First-principles data

We ran v2-sregTM on HfZr₂Pd₄As₄ [P1] and found that its density of states within about 0.4 eV of the Fermi level is 0.236 states/eV per atom. When Sc₃Zn₄Al₂(001) surface [C2/m] (7.3-Å-thick slab) is calculated with HSE03 (remark: doubtful: it includes the strain energy of another functional's geometry), the surface energy is 1.28 J/m2. When sulfur-site tellurium (TeS) in tavorite LiFeSO₄F [P1̄] (1-in-4 replacement) is calculated with DFT-PBEsol (remark: doubtful), the net spin moment of the cell is 0.391 μB and the largest spin moment on one atom is 3.548 μB. We ran DFT-PBEsol on Ba₃MgGe₂(010) surface [Ibam] (15.3-Å-thick slab) and found that its ionization energy is 2.00 eV.